TASK run on K4ZnNiSe4 in C2/m finished: electron effective mass = 0.99 mₑ